Computed values

tetragonal BaCdBi2 in #139 | r2SCAN+rVV10 | bulk modulus B: 36 GPa
Zr6C5N in C2/m | r²SCAN | bulk modulus B: 237 GPa